Crystal, Case, Functional, Remark, "Estimated residual outward kinetic energy of Al₂F₂O(OH)₂ after escape, for a recoil energy of 18.77 eV [eV]"
"rearranged form of amorphous Al2O3 with OH, then modified (added HF: 1.8 per nm²)", "recoil ejection of AlF2 from the surface, kick along the outward normal to the group AlF2 as a whole, which has 2 Al-O bonds to the surface and whose Al lies 1.68 Å below the highest atom, 1.11 nm² cell at 0 K", r²SCAN molecular dynamics, "not checked against measurements; may be off, as the trajectory didn't conserve energy well; a learned potential made the glass", 0.03